Computed values

crystal  space group  system  functional  result
Cd5Se2Te3  Imm2  (100) surface, 9.0 Å film  DFT (r2SCAN)  VBM depth below vacuum 5.72 eV
(110)-oriented CrNi5 surface  P4/mmm, #123  8.6 Å film  MEAM (force field)  γ_surf 1.92 J m-2